When Os at the Ti position (OsTi) in titanium monosilicide (TiSi) in Pnma, #62 is calculated with PBEsol on r²SCAN geometries (remark: not checked against measurements), the solution energy (against bulk Os and bulk Ti) is 2.12 eV.
We ran DFT (r2SCAN) on the P6₃mc phase of ZnO with 1.39% of its zinc atoms replaced by niobium (5.9×10²⁰ cm⁻³) (neutral dopants repeated periodically, r2SCAN lattice constants of the undoped host, site symmetry m (C<sub>s</sub>), SOC neglected) (remark: not checked against measurements; another form is close in energy, and other methods may prefer it) and found that its mean energy of the second-lowest majority-spin Nb d level in the conduction band (above the valence band edge) is 2.74 eV, its bottom of the second-lowest majority-spin Nb d level in the conduction band (above the valence band edge) is 2.69 eV, its top of the second-lowest majority-spin Nb d level in the conduction band (above the valence band edge) is 2.76 eV, its filling of the second-lowest majority-spin Nb d level in the conduction band is 0.0 % and its share on Nb of the second-lowest majority-spin Nb d level in the conduction band is 70 %.
When an isolated 0.68 nm thick (100) slab of hafnium(III) nitride (HfN) in Fm-3m, #225 (3 atomic layers thick, [001] transport direction, T = 300 K) is calculated with DFT (r2SCAN) (remark: not checked against measurements), the ballistic conductance per width (Fermi level shifted by -0.2 eV) is 6.10 G₀/nm, the ballistic conductance per width (Fermi level shifted by -0.1 eV) is 6.47 G₀/nm, the ballistic conductance per width (Fermi level shifted by +0.1 eV) is 8.32 G₀/nm and the ballistic conductance per width (Fermi level shifted by +0.2 eV) is 8.48 G₀/nm.
When gaseous MnH(CO) (name: carbonylhydridomanganese) is calculated with binary-encounter-Bethe (BEB) theory on G0W0 levels//ωB97X-D3(BJ) (remark: not checked against measurements), the total electron-impact ionization cross section at 8 eV is 0.0754 Å², the total electron-impact ionization cross section at 10 eV is 0.257 Å², the total electron-impact ionization cross section at 12 eV is 0.741 Å², the total electron-impact ionization cross section at 15 eV is 1.57 Å², the total electron-impact ionization cross section at 20 eV is 3.08 Å² and the total electron-impact ionization cross section at 30 eV is 5.24 Å².
When the CCCHCHCC adsorbate on Ir(100) is calculated with r²SCAN+rVV10//rev-vdW-DF2 (remark: the same calculation in rev-vdW-DF2 missed its lab check), the formation energy (against CH4(g) and H2(g)) is 6.35 eV.
When interstitial Ni in C in Fd-3m (charge +1, 1 unpaired electron, no free-carrier scattering, 1e20 defects/cm³) is calculated with r²SCAN + T-matrix and Boltzmann transport (remark: this method missed its lab check on dopants that give free carriers; leaves out scattering by the defect's spin or reorientation; may not be converged in the phonon mesh; rough, as its electronic state depends on the k-points; rough, as an atom is too loosely held to be harmonic), the lattice thermal conductivity at 200 K is 446 W/(m K), the lattice thermal conductivity at 400 K is 308 W/(m K) and the lattice thermal conductivity at 600 K is 294 W/(m K).
We ran DFT (r2SCAN) on an O atom (bonded to 1 In, 1 Ga and 1 Zn; 3.90 Å from the defect) at interstitial H (charge +1; as a hydroxyl; nearest metals In at 2.4 Å, In at 2.6 Å, Ga at 3.0 Å, In at 3.1 Å and In at 3.3 Å) in In-Ga-Zn oxide (amorphous, 3:2:1 metal atomic ratio) (remark: not checked against measurements; a learned potential made the glass; without the cell's charged background, about 0.2 eV higher per unit of positive charge; with the core hole its sign may differ) and found that its initial-state O 1s binding-energy shift (relative to its element's mean in the defect-free film) is 0.46 eV and its initial-state O 1s binding-energy shift (relative to the same atom without the defect) is 0.17 eV.
When Ag at the Al position (AgAl) in luzonite-type Ga<sub>0.75</sub>Al<sub>0.25</sub>As (ordered alloy, at the chemical-potential limit that minimizes the defect formation energy, μ_Ag = 0 eV and μ_Al = -1.25 eV referenced to the elements) is calculated with r²SCAN with HSE06 band edges (remark: the defect may not keep this charge in a larger cell; not checked against measurements), the formation energy with Fermi level at valence band top (charge +2) is 2.57 eV.
When an O atom (bonded to 1 In and 3 Zn; 3.01 Å from the defect) at an O vacancy holding two H (charge +2; as one H on metal and a hydroxyl; the missing O was bonded to 2 In and 2 Zn; nearest metals Zn at 1.9 Å, Zn at 1.9 Å, In at 2.6 Å, In at 2.9 Å and Zn at 3.3 Å) in In-Zn-O in the amorphous phase (In:Zn at. ratio 1:5) is calculated with LAK on r²SCAN geometries (remark: such values missed their lab check; a learned potential made the glass), the quadrupole coupling C_Q of ¹⁷O is -2.74 MHz.
When the band of the free O-H stretch of hydrogen-bonded OH2 bonded to La (one mode per cell) at the reacting site after the step La-O-H* + Hf(NMe2)4 → La-O-Hf(NMe2)3* + HNMe2 (earlier: LaCp3 binds at O-H and loses Cp as CpH, then H2O replaces the grafted group's Cp with OH, releasing CpH (twice)) on hydroxylated (101) face of α-cristobalite SiO<sub>2</sub> with 4.9 OH nm⁻² present as single silanols (1.6 nm² supercell) is calculated with r²SCAN+rVV10 (remark: such values missed their lab check in r2SCAN+rVV10; other bonds also changed, which the equation doesn't show; the product may have lower forms; rough for a hydrogen-bonded group), the anharmonic wavenumber (Morse estimate) is 3657 cm-1.
When CoCp(CO)2 adsorbed on a free monolayer of MoS2, with one top S in 16 missing (coverage 0.72 per nm², reacted: split into CoC6H5O (unbound) and CO (on Mo), 1 Co-C bond opened and 1 Co-O bond formed) is calculated with ωB97M-V//r²SCAN+rVV10 (remark: not checked against measurements; other products may be lower), the reactive adsorption energy from the gas (negative if exothermic) is -1.51 eV.
When Al(CH3CH(CH2)CH3)2(iPr-amd) adsorbed on Al-terminated NiAl(100) (iPr-amd: N,N'-diisopropylacetamidinate) is calculated with rev-vdW-DF2, the Al-N bond length within the adsorbate is 2.11 Å.